Computed values

At the DD-PBE0 on HSE06 geometries level, Al_In in bixbyite In2O3 (charge +1, spin 1/2, on the In site with 6 O at a mean 2.19 Å, about C2 symmetry, nucleus: In with 6 O at 2.12 to 2.24 Å, 5.1 Å from the atom with the most spin, mean of 2 alike) shows a ¹¹⁵In nuclear quadrupole coupling constant of -134 MHz and a N↑ − N↓ in the atom's Voronoi cell of 0.000 electrons.

According to r2SCAN on HSE06 geometries, O_i in InGaZnO4 in P2/m, monoclinic (Ga and Zn ordered in rows, charge +1, spin 1/2, about Cs symmetry, nucleus: In with 6 O at 2.09 to 2.27 Å, 2.99 Å from the atom with the most spin, mean of 2 alike) (remark: the state is in doubt) has a ¹¹⁵In nuclear quadrupole coupling constant of 179 MHz and a N↑ − N↓ in the atom's Voronoi cell of 0.004 electrons.